First-principles data

We ran DFT (LDA) on polar orthorhombic HfO2 (space group 29) with cation-site Sr at 3.12% and compensating O vacancies on 1.56% of the O sublattice (biaxially strained (0%) (111) film, one Hf31SrO63 special quasi-random supercell, monodomain state, direction 1 the long axis and direction 3 the polar axis, with P measured from fluorite) (remark: not checked against measurements) and found that its piezoelectric modulus e33 is -1.47 C/m², its piezoelectric modulus e31 is -1.16 C/m², its piezoelectric modulus e32 is -1.45 C/m², its piezoelectric modulus e15 is -0.15 C/m² and its piezoelectric modulus e24 is 0.63 C/m².
We ran DFT-PBEsol on wz-GaN with a cation-site Gd concentration of 8.33% (single-domain (0001) epitaxial film, +1% biaxial strain, alloy modeled by one Ga44Gd4N48 SQS) (remark: not checked against measurements) and found that its piezoelectric modulus e33 is 1.19 C/m², its piezoelectric modulus e31 is -0.40 C/m², its piezoelectric modulus e15 is -0.24 C/m² and its clamped-film piezoelectric coefficient e31,f is -0.79 C/m².